Simulation summary

amorphous indium gallium zinc oxide with an atomic ratio of In:Ga:Zn = 1:3:2, O atom (of a hydroxyl; neighbours Ga at 1.87 Å (which has 4 O), In at 2.20 Å (5 O); H at 0.975 Å; 0.97 Å from the defect) at interstitial H (charge +1; as a hydroxyl; nearest metals Ga at 2.4 Å, In at 2.6 Å, Ga at 2.7 Å, Zn at 2.9 Å and Ga at 3.2 Å), 1 eV broadening, energy scale calibrated to ZnO's measured peak
functional: LAK with a full core hole on r2SCAN geometries
remark: not checked against measurements; a learned potential made the glass
O K-edge absorption cross section at the 1st of 3 peaks: 1.51 Mb
peak absorption cross section at the oxygen K edge (2nd peak out of 3): 0.68 Mb
oxygen K-edge X-ray absorption cross section at peak 3 of 3: 0.45 Mb

amorphous indium gallium zinc oxide with an atomic ratio of In:Ga:Zn = 2:1:3, mean spectrum of 8 random O atoms, defect-free, quenched sample 1, 1 eV broadening, energy scale calibrated to ZnO's measured peak
functional: LAK with a full core hole on r2SCAN geometries
remark: not checked against measurements; a learned potential made the glass
O K-edge absorption cross section at the 1st of 2 peaks: 0.97 Mb
peak absorption cross section at the oxygen K edge (2nd peak out of 2): 0.68 Mb

amorphous In-Zn-O with In:Zn = 1:2, O atom (neighbours Zn at 2.05 Å (which has 4 O), In at 2.19 Å (5 O), In at 2.22 Å (6 O), In at 2.30 Å (5 O), Zn at 2.33 Å (5 O)), defect-free, quenched sample 1, 1 eV broadening, energy scale calibrated to ZnO's measured peak
functional: r2SCAN with a full core hole
remark: not checked against measurements; a learned potential made the glass
O K-edge absorption cross section at the 1st of 3 peaks: 1.15 Mb
peak absorption cross section at the oxygen K edge (2nd peak out of 3): 0.69 Mb
oxygen K-edge X-ray absorption cross section at peak 3 of 3: 0.62 Mb

amorphous In-Ga-O with In:Ga = 1:5, O atom (neighbours Ga at 1.86 Å (which has 4 O), Ga at 1.92 Å (5 O), In at 2.05 Å (5 O)), defect-free, quenched sample 1, 1 eV broadening, energy scale calibrated to ZnO's measured peak
functional: r2SCAN with a full core hole
remark: not checked against measurements; a learned potential made the glass
O K-edge absorption cross section at the 1st of 5 peaks: 0.86 Mb
peak absorption cross section at the oxygen K edge (2nd peak out of 5): 0.84 Mb
oxygen K-edge X-ray absorption cross section at peak 3 of 5: 0.86 Mb
absolute height of the 4th of 5 oxygen K-edge XAS peaks: 0.67 Mb
absolute height of the 5th of 5 oxygen K-edge XAS peaks: 0.45 Mb

amorphous Ga-Zn oxide (Ga:Zn = 1:2), O atom (neighbours Ga at 1.92 Å (which has 4 O), Zn at 1.99 Å (4 O), Zn at 2.00 Å (4 O), Zn at 2.01 Å (4 O)), defect-free, quenched sample 7, 1 eV broadening, energy scale calibrated to ZnO's measured peak
functional: r2SCAN with half a core hole
remark: not checked against measurements; a learned potential made the glass
O K-edge absorption cross section at the 1st of 5 peaks: 1.09 Mb
peak absorption cross section at the oxygen K edge (2nd peak out of 5): 0.96 Mb
oxygen K-edge X-ray absorption cross section at peak 3 of 5: 0.99 Mb
absolute height of the 4th of 5 oxygen K-edge XAS peaks: 0.95 Mb
absolute height of the 5th of 5 oxygen K-edge XAS peaks: 0.46 Mb

amorphous indium gallium zinc oxide with an atomic ratio of In:Ga:Zn = 1:4:1, O atom (neighbours Ga at 1.88 Å (which has 4 O), Ga at 1.95 Å (4 O), In at 2.19 Å (6 O), In at 2.58 Å (6 O)), defect-free, quenched sample 7, 1 eV broadening, energy scale calibrated to ZnO's measured peak
functional: r2SCAN with a full core hole
remark: not checked against measurements; a learned potential made the glass
O K-edge absorption cross section at the 1st of 2 peaks: 1.68 Mb
peak absorption cross section at the oxygen K edge (2nd peak out of 2): 0.88 Mb

amorphous In-Ga-Zn oxide (In:Ga:Zn = 1:1:4), O atom (neighbours Ga at 1.92 Å (which has 4 O), Zn at 1.96 Å (4 O), Zn at 2.03 Å (3 O), Zn at 2.15 Å (5 O); 2.89 Å from the defect) at an O vacancy (charge 0; the missing O was bonded to 1 Ga and 2 Zn; nearest metals Ga at 1.5 Å, Zn at 1.7 Å, Zn at 2.2 Å, Zn at 3.1 Å and Zn at 3.2 Å), 1 eV broadening, energy scale calibrated to ZnO's measured peak
functional: r2SCAN with half a core hole
remark: not checked against measurements; a learned potential made the glass
O K-edge absorption cross section at the 1st of 2 peaks: 1.06 Mb
peak absorption cross section at the oxygen K edge (2nd peak out of 2): 1.33 Mb

a-InGaZnO₄ (low density, 4.75 g/cc), O atom (neighbours Ga at 1.77 Å (which has 4 O), Zn at 1.94 Å (4 O), Zn at 1.96 Å (3 O)), defect-free, quenched sample 7, 1 eV broadening, energy scale calibrated to ZnO's measured peak
functional: LAK with a full core hole on r2SCAN geometries
remark: not checked against measurements; a learned potential made the glass
O K-edge absorption cross section at the 1st of 2 peaks: 0.78 Mb
peak absorption cross section at the oxygen K edge (2nd peak out of 2): 0.94 Mb

amorphous indium gallium zinc oxide with an atomic ratio of In:Ga:Zn = 3:1:2, O atom (neighbours Ga at 1.88 Å (which has 5 O), Zn at 2.07 Å (5 O), In at 2.08 Å (5 O), Zn at 2.27 Å (5 O); 3.16 Å from the defect) at an O vacancy (charge +2; the missing O was bonded to 3 In; nearest metals In at 2.5 Å, In at 2.6 Å, In at 3.0 Å, Zn at 3.2 Å and Zn at 3.4 Å), 1 eV broadening, energy scale calibrated to ZnO's measured peak
functional: r2SCAN with half a core hole
remark: not checked against measurements; a learned potential made the glass
O K-edge absorption cross section at the 1st of 3 peaks: 1.26 Mb
peak absorption cross section at the oxygen K edge (2nd peak out of 3): 0.84 Mb
oxygen K-edge X-ray absorption cross section at peak 3 of 3: 0.61 Mb

amorphous indium gallium zinc oxide with an atomic ratio of In:Ga:Zn = 1:1:2, O atom (neighbours Ga at 1.86 Å (which has 4 O), Zn at 1.97 Å (4 O), In at 2.15 Å (5 O), Zn at 2.31 Å (5 O)), defect-free, quenched sample 5, 1 eV broadening, energy scale calibrated to ZnO's measured peak
functional: r2SCAN with a full core hole
remark: not checked against measurements; a learned potential made the glass
O K-edge absorption cross section at the 1st of 2 peaks: 1.06 Mb
peak absorption cross section at the oxygen K edge (2nd peak out of 2): 0.95 Mb

amorphous Ga-Zn-O with Ga:Zn = 2:1, O atom (of a hydroxyl; neighbours Ga at 1.91 Å (which has 5 O), Zn at 1.93 Å (4 O); H at 0.984 Å; 0.98 Å from the defect) at interstitial H (charge +1; as a hydroxyl; nearest metals Ga at 2.4 Å, Ga at 2.5 Å, Zn at 2.5 Å, Ga at 2.6 Å and Ga at 3.4 Å), 1 eV broadening, energy scale calibrated to ZnO's measured peak
functional: LAK with a full core hole on r2SCAN geometries
remark: not checked against measurements; a learned potential made the glass; includes a lasting rearrangement of the glass
O K-edge absorption cross section at the 1st of 4 peaks: 1.26 Mb
peak absorption cross section at the oxygen K edge (2nd peak out of 4): 0.81 Mb
oxygen K-edge X-ray absorption cross section at peak 3 of 4: 0.73 Mb
absolute height of the 4th of 4 oxygen K-edge XAS peaks: 0.46 Mb

amorphous In-Ga-O with In:Ga = 2:1, O atom (neighbours Ga at 1.87 Å (which has 4 O), Ga at 1.92 Å (5 O), In at 2.10 Å (6 O); 2.48 Å from the defect) at an O vacancy (charge +2; the missing O was bonded to 1 In and 2 Ga; nearest metals Ga at 2.1 Å, In at 2.2 Å, Ga at 2.6 Å, Ga at 2.8 Å and In at 3.6 Å), 1 eV broadening, energy scale calibrated to ZnO's measured peak
functional: r2SCAN with a full core hole
remark: not checked against measurements; a learned potential made the glass; includes a lasting rearrangement of the glass
O K-edge absorption cross section at the 1st of 3 peaks: 1.37 Mb
peak absorption cross section at the oxygen K edge (2nd peak out of 3): 0.65 Mb
oxygen K-edge X-ray absorption cross section at peak 3 of 3: 0.63 Mb

amorphous In-Ga-O with In:Ga = 1:1, O atom (neighbours In at 2.05 Å (which has 4 O), In at 2.19 Å (5 O), In at 2.22 Å (6 O)), defect-free, quenched sample 6, 1 eV broadening, energy scale calibrated to ZnO's measured peak
functional: r2SCAN with a full core hole
remark: not checked against measurements; a learned potential made the glass
O K-edge absorption cross section at the 1st of 3 peaks: 0.87 Mb
peak absorption cross section at the oxygen K edge (2nd peak out of 3): 0.85 Mb
oxygen K-edge X-ray absorption cross section at peak 3 of 3: 0.41 Mb

amorphous In-Ga-Zn oxide (In:Ga:Zn = 3:2:1), O atom (neighbours Ga at 1.94 Å (which has 5 O), Zn at 1.94 Å (4 O), In at 2.03 Å (5 O)), defect-free, quenched sample 3, 1 eV broadening, energy scale calibrated to ZnO's measured peak
functional: LAK with a full core hole on r2SCAN geometries
remark: not checked against measurements; a learned potential made the glass
O K-edge absorption cross section at the 1st of 2 peaks: 1.14 Mb
peak absorption cross section at the oxygen K edge (2nd peak out of 2): 0.65 Mb

amorphous Ga-Zn-O with Ga:Zn = 5:1, O atom (neighbours Ga at 1.84 Å (which has 4 O), Zn at 2.04 Å (3 O), Zn at 2.06 Å (4 O), Zn at 2.10 Å (5 O); 2.65 Å from the defect) at an O vacancy (charge 0; the missing O was bonded to 1 Ga and 2 Zn; nearest metals Ga at 1.5 Å, Zn at 1.6 Å, Zn at 2.5 Å, Ga at 3.2 Å and Ga at 3.5 Å), 1 eV broadening, energy scale calibrated to ZnO's measured peak
functional: LAK with a full core hole on r2SCAN geometries
remark: not checked against measurements; a learned potential made the glass
O K-edge absorption cross section at the 1st of 5 peaks: 1.01 Mb
peak absorption cross section at the oxygen K edge (2nd peak out of 5): 1.00 Mb
oxygen K-edge X-ray absorption cross section at peak 3 of 5: 0.73 Mb
absolute height of the 4th of 5 oxygen K-edge XAS peaks: 0.62 Mb
absolute height of the 5th of 5 oxygen K-edge XAS peaks: 0.35 Mb

amorphous In-Zn-O with In:Zn = 5:1, O atom (neighbours In at 2.05 Å (which has 5 O), In at 2.14 Å (6 O), In at 2.20 Å (6 O)), defect-free, quenched sample 5, 1 eV broadening, energy scale calibrated to ZnO's measured peak
functional: r2SCAN with half a core hole
remark: not checked against measurements; a learned potential made the glass
O K-edge absorption cross section at the 1st of 3 peaks: 0.96 Mb
peak absorption cross section at the oxygen K edge (2nd peak out of 3): 0.94 Mb
oxygen K-edge X-ray absorption cross section at peak 3 of 3: 0.72 Mb

Ga₂O₃ in the amorphous phase, O atom (neighbours Ga at 1.83 Å (which has 4 O), Ga at 2.01 Å (5 O), Ga at 2.10 Å (5 O); 2.22 Å from the defect) at an O vacancy (charge +2; the missing O was bonded to 3 Ga; nearest metals Ga at 1.8 Å, Ga at 2.5 Å, Ga at 2.5 Å, Ga at 2.5 Å and Ga at 3.1 Å), 1 eV broadening, energy scale calibrated to ZnO's measured peak
functional: r2SCAN with a full core hole
remark: not checked against measurements; a learned potential made the glass; includes a lasting rearrangement of the glass
O K-edge absorption cross section at the 1st of 4 peaks: 1.13 Mb
peak absorption cross section at the oxygen K edge (2nd peak out of 4): 1.10 Mb
oxygen K-edge X-ray absorption cross section at peak 3 of 4: 0.81 Mb
absolute height of the 4th of 4 oxygen K-edge XAS peaks: 0.36 Mb

amorphous indium gallium zinc oxide with an atomic ratio of In:Ga:Zn = 2:3:1, O atom (neighbours Zn at 1.90 Å (which has 4 O), Ga at 2.06 Å (5 O), In at 2.15 Å (6 O), In at 2.33 Å (6 O)), defect-free, quenched sample 6, rearranged to a lower form, 1 eV broadening, energy scale calibrated to ZnO's measured peak
functional: r2SCAN with half a core hole
remark: not checked against measurements; a learned potential made the glass
O K-edge absorption cross section at the 1st of 3 peaks: 1.16 Mb
peak absorption cross section at the oxygen K edge (2nd peak out of 3): 1.05 Mb
oxygen K-edge X-ray absorption cross section at peak 3 of 3: 0.48 Mb

amorphous Ga-Zn-O with Ga:Zn = 1:5, O atom (neighbours Zn at 1.88 Å (which has 4 O), Zn at 1.90 Å (4 O), Zn at 1.90 Å (4 O)), defect-free, quenched sample 5, 1 eV broadening, energy scale calibrated to ZnO's measured peak
functional: LAK with a full core hole on r2SCAN geometries
remark: not checked against measurements; a learned potential made the glass
O K-edge absorption cross section at the 1st of 3 peaks: 0.80 Mb
peak absorption cross section at the oxygen K edge (2nd peak out of 3): 0.80 Mb
oxygen K-edge X-ray absorption cross section at peak 3 of 3: 0.46 Mb

amorphous indium gallium zinc oxide with an atomic ratio of In:Ga:Zn = 2:1:1, O atom (neighbours Ga at 1.86 Å (which has 4 O), Ga at 1.95 Å (5 O), Ga at 1.97 Å (4 O)), defect-free, quenched sample 7, 1 eV broadening, energy scale calibrated to ZnO's measured peak
functional: LAK with a full core hole on r2SCAN geometries
remark: not checked against measurements; a learned potential made the glass
height of the only peak in the O K-edge absorption cross-section: 1.28 Mb

amorphous In-Ga-Zn oxide (In:Ga:Zn = 5:1:3), O atom (neighbours In at 2.10 Å (which has 5 O), In at 2.13 Å (6 O), In at 2.17 Å (6 O), In at 2.55 Å (6 O)), defect-free, quenched sample 5, 1 eV broadening, energy scale calibrated to ZnO's measured peak
functional: r2SCAN with a full core hole
remark: not checked against measurements; a learned potential made the glass
O K-edge absorption cross section at the 1st of 3 peaks: 1.04 Mb
peak absorption cross section at the oxygen K edge (2nd peak out of 3): 0.88 Mb
oxygen K-edge X-ray absorption cross section at peak 3 of 3: 0.39 Mb

amorphous In-Ga-O with In:Ga = 1:2, O atom (neighbours Ga at 1.84 Å (which has 5 O), Ga at 1.85 Å (4 O), In at 2.15 Å (6 O)), defect-free, quenched sample 7, 1 eV broadening, energy scale calibrated to ZnO's measured peak
functional: LAK with a full core hole on r2SCAN geometries
remark: not checked against measurements; a learned potential made the glass
O K-edge absorption cross section at the 1st of 3 peaks: 1.26 Mb
peak absorption cross section at the oxygen K edge (2nd peak out of 3): 0.74 Mb
oxygen K-edge X-ray absorption cross section at peak 3 of 3: 0.58 Mb

amorphous In-Ga-Zn oxide (In:Ga:Zn = 3:1:1), O atom (of a hydroxyl; neighbours In at 2.27 Å (which has 5 O), In at 2.28 Å (5 O), In at 2.29 Å (6 O); H at 0.967 Å; 0.97 Å from the defect) at interstitial H (charge +1; as a hydroxyl; nearest metals In at 2.5 Å, Ga at 2.6 Å, In at 2.7 Å, In at 2.7 Å and In at 2.7 Å), 1 eV broadening, energy scale calibrated to ZnO's measured peak
functional: r2SCAN with half a core hole
remark: not checked against measurements; a learned potential made the glass
O K-edge absorption cross section at the 1st of 3 peaks: 1.10 Mb
peak absorption cross section at the oxygen K edge (2nd peak out of 3): 0.97 Mb
oxygen K-edge X-ray absorption cross section at peak 3 of 3: 0.84 Mb

amorphous indium gallium zinc oxide with an atomic ratio of In:Ga:Zn = 1:2:1, O atom (neighbours Ga at 1.82 Å (which has 4 O), Ga at 1.88 Å (4 O), In at 2.15 Å (5 O)), defect-free, quenched sample 7, 1 eV broadening, energy scale calibrated to ZnO's measured peak
functional: LAK with a full core hole on r2SCAN geometries
remark: not checked against measurements; a learned potential made the glass
O K-edge absorption cross section at the 1st of 4 peaks: 1.05 Mb
peak absorption cross section at the oxygen K edge (2nd peak out of 4): 0.90 Mb
oxygen K-edge X-ray absorption cross section at peak 3 of 4: 0.74 Mb
absolute height of the 4th of 4 oxygen K-edge XAS peaks: 0.38 Mb